Simulation summary

According to ωB97X-D3(BJ), the reactant complex of the gas-phase protolysis W(NH2)2Br3 + NH3 → W(NH2)3Br2 + HBr (doublet) has a W–Br distance (bond broken in the reaction) of 2.50 Å, a Mayer bond order (MBO) of the W–Br bond cleaved during the reaction of 0.92, a H–N distance (bond broken in the reaction) of 1.02 Å, a Mayer bond order (MBO) of the H–N bond cleaved during the reaction of 0.96, a W–N distance (bond formed in the reaction) of 2.28 Å and a Mayer bond order of the W–N bond formed in the reaction of 0.47.